According to r2SCAN, Al2 Ni1 Pt1 in No. 123 has a Ni 3d projected DOS at the Fermi level (states/eV per Ni atom) of 0.42, a Pt 5d projected DOS at the Fermi level (states/eV per Pt atom) of 0.32 and an Al 3p projected DOS at the Fermi level (states/eV per Al atom) of 0.23.